Within MACE-MPA-0 (machine-learned potential), orthorhombic NiBa<sub>3</sub> [Cmmm, no. 65] is found to have a ΔH<sub>f</sub> of 0.1 eV atom⁻¹.
Within RPA@r2SCAN, PdAuAl2 [P4/mmm] is found to have a ΔH<sub>f</sub> of -0.6 eV atom⁻¹.
tetragonal Ni<sub>4</sub>ZrS<sub>4</sub> [I-42m, no. 121] was studied in DFT-r2SCAN, where its ΔH<sub>f</sub> equals -0.6 eV atom⁻¹.
monoclinic NiCo<sub>3</sub>Ge<sub>4</sub> [C2/m, no. 12] was studied in DFT-PBEsol, where its ΔH<sub>f</sub> equals -0.3 eV atom⁻¹.